Computed values

[r2SCAN+rVV10] film of tetragonal copper cadmium germanium selenide (001) on tetragonal Bi2OS2(001): interface separation energy = 0.535 J/m2, shortest film–substrate distance = 2.28 Å, interface dipole potential = 0.563 eV
[r2SCAN+rVV10] R-3c AlF3(11-20) on P21/c HfO2(10-1): interface separation energy = 1.74 J/m2, shortest film–substrate distance = 1.78 Å, interface dipole potential = 2.03 eV
[r2SCAN+rVV10] I41/amd TiO2(101) on P-4m2 AlInAs2(100) [zincblende (110)]: interface separation energy = 0.517 J/m2, shortest film–substrate distance = 1.78 Å, interface dipole potential = 0.428 eV
[r2SCAN+rVV10] film of orthorhombic lanthanum indate (001) on tetragonal InGaAs2(100) [zincblende (110)]: interface separation energy = 1.39 J/m2, shortest film–substrate distance = 1.88 Å, interface dipole potential = -0.968 eV
[r2SCAN+rVV10] cobalt aluminide (110)/tantalum hemicarbide (0001) interface: work of interfacial separation per unit area = 4.95 J/m2, interfacial work of adhesion (bounded above by 2γ of the metal) = 4.95 J/m2, Young contact angle θ_Y = 31.8 °, interfacial distance = 2.21 Å
[r2SCAN+rVV10] film of hexagonal zirconium(10-10) on monoclinic hafnium oxide (10-1) (remark: this method failed a lab check: work of separation): interface separation energy = 2.80 J/m2
[r2SCAN+rVV10] Pm-3m TmMg(100) on Fm-3m Au(100), fit 4: interface separation energy = 4.40 J/m2, shortest film–substrate distance = 2.78 Å, work function difference (TmMg minus Au) = -1.95 eV
[r2SCAN+rVV10] film of cubic FeNi3(100) on tetragonal tungsten disilicide (001): interface separation energy = 4.64 J/m2, shortest film–substrate distance = 2.14 Å, work function difference (FeNi3 minus WSi2) = 0.118 eV
[r2SCAN+rVV10] film of cubic ScPt3(100) on tetragonal bismuth oxyiodide (001) (remark: this method failed a lab check: work of separation): interface separation energy = 0.891 J/m2
[r2SCAN+rVV10] film of fcc copper(110) on cubic strontium zirconate (110), coincidence cell 2 (remark: this method failed a lab check: work of separation): interface separation energy = 1.20 J/m2
[r2SCAN+rVV10] film of hexagonal boron nitride (0001) on hexagonal gallium nitride (0001)A: interface separation energy = 0.580 J/m2, shortest film–substrate distance = 1.58 Å, interface dipole potential = 0.748 eV
[r2SCAN+rVV10] I-42d CuInS2(110) on F-43m GaSb(110): interface separation energy = 0.615 J/m2, shortest film–substrate distance = 2.45 Å, interface dipole potential = 0.524 eV